Computed values

## CoCp2 adsorbed on β-Si3N4(0001) with 6.0 OH and 6.0 NH per nm², molecular adsorption, coverage 0.67 nm⁻²
ωB97M-V//r²SCAN+rVV10 results
remark: not checked against measurements; the surface is metastable, as it has a lower form
binding energy to the surface (negative if bound): -0.61 eV

## EtCpH adsorbed on Al-terminated RuAl(100), EtCpH: 1-ethylcyclopentadiene
r²SCAN+rVV10//rev-vdW-DF2 results
remark: the same calculation in rev-vdW-DF2 missed its lab check
ΔE$_{ads}$ (negative for stable adsorption): -1.37 eV
formation energy relative to CH$_4$(g) and H$_2$(g): 6.65 eV

## OH over fluorinated c-In$_2$O$_3$(111) (bixbyite, 3.4 F_br per nm²), molecular adsorption, coverage 0.56 nm⁻²
r²SCAN+rVV10 results
remark: not checked against measurements
binding energy to the surface (negative if bound): -1.30 eV

## benzene adsorbed on hydroxylated anatase TiO2(001), with 4.7 terminal OH per nm², molecular adsorption, coverage 0.78 nm⁻²
RPBE-D3//r²SCAN+rVV10 results
remark: not checked against measurements; the real surface's reconstruction is left out
binding energy to the surface (negative if bound): -0.60 eV

## atomic H adsorbed on bare Ni(111), coverage 1.20 per nm²
r²SCAN+rVV10 results
remark: this method missed its lab check
binding energy to the surface (negative if bound): -2.93 eV
adsorption energy with respect to 1/2 H$_2$(g): -0.60 eV

## adsorbed MoOBr$_2$ on the Mo–Si-terminated t-MoSi$_2$(110) surface (t = tetragonal)
r²SCAN+rVV10//rev-vdW-DF2 results
remark: the same calculation in rev-vdW-DF2 missed its lab check
ΔE$_{ads}$ (negative for stable adsorption): -4.87 eV
reaction energy to form it from solid molybdenum and gaseous HBr, H$_2$O and H$_2$: -4.08 eV

## HfCp(NMe2)3 adsorbed on fluorinated β-Ga2O3(010), with 2.9 terminal F and 8.7 bridging F per nm², molecular adsorption, coverage 0.73 nm⁻²
HSE06-D3//r²SCAN+rVV10 results
remark: not checked against measurements; the surface is metastable, as it has a lower form
binding energy to the surface (negative if bound): -3.16 eV

## MoOBr3 adsorbed on Si-terminated Mo3Si(110)
RPBE//rev-vdW-DF2 results
remark: the same calculation in rev-vdW-DF2 missed its lab check; some starts fell apart, so it may be short-lived
ΔE$_{ads}$ (negative for stable adsorption): -1.49 eV
reaction energy to form it from solid molybdenum and gaseous HBr, H$_2$O and H$_2$: -2.40 eV

## SF6 adsorbed on Si(100)-(2×1), with one F on each dimer atom, coverage 0.85 per nm², intact
RPBE-D3//r²SCAN+rVV10 results
remark: not checked against measurements; at best metastable, as a reacted form is lower in r2SCAN+rVV10
binding energy to the surface (negative if bound): -0.13 eV

## atomic I adsorbed on Si-terminated PtSi(011) (axes b < a < c) precovered with 3.8 CH2CHCH2 per nm², simulation cell of 1.58 nm² in the surface plane
r²SCAN+rVV10//rev-vdW-DF2 results
remark: the same calculation in rev-vdW-DF2 missed its lab check on clean surfaces
ΔE$_{ads}$ (negative for stable adsorption): -2.51 eV
adsorption energy penalty vs. the clean surface (positive = weaker binding): 0.37 eV

## TiBr$_4$ on H-terminated Si$_{0.5}$Ge$_{0.5}$(100)-(2×1), with one H per dimer atom, molecular adsorption, coverage 0.82 nm⁻²
HSE06-D3//r²SCAN+rVV10 results
remark: not checked against measurements; one random arrangement of the alloy
binding energy to the surface (negative if bound): -0.67 eV

## CH$_3$NHCHCH$_2$ adsorbate on the Co/Si-terminated CoSi(100) facet
RPBE//rev-vdW-DF2 results
remark: the same calculation in rev-vdW-DF2 missed its lab check
ΔE$_{ads}$ (negative for stable adsorption): -0.71 eV
reaction energy to form it from the gases CH$_4$, NH$_3$ and H$_2$: 3.32 eV

## CO adsorbed on GaN(0001) with NH$_2$ on 3/4 of the top Ga atoms and NH$_3$ on the remaining 1/4, molecular adsorption, coverage 0.95 nm⁻²
r²SCAN+rVV10 results
remark: not checked against measurements; the slab has an unscreened polarization field
binding energy to the surface (negative if bound): -0.14 eV

## SiHMe3 adsorbed on bare CoSi2(111), ending in a Si-Co-Si trilayer, molecular adsorption, coverage 0.91 nm⁻²
vdW-DF2 results
remark: not checked against measurements; at best metastable, as a reacted form is lower in r2SCAN+rVV10
binding energy to the surface (negative if bound): -0.33 eV

## C2H4 adsorbed on bare Ta(110), coverage 0.81 per nm², intact
RPBE results
remark: the same calculation in r2SCAN+rVV10 missed its lab check; at best metastable, as a reacted form is lower in r2SCAN+rVV10
binding energy to the surface (negative if bound): -1.33 eV

## TiF$_4$ on an initially clean (100) surface of TiN, molecular adsorption, coverage 0.86 nm⁻²
vdW-DF2 results
remark: the same calculation in r2SCAN+rVV10 missed its lab check
binding energy to the surface (negative if bound): -3.02 eV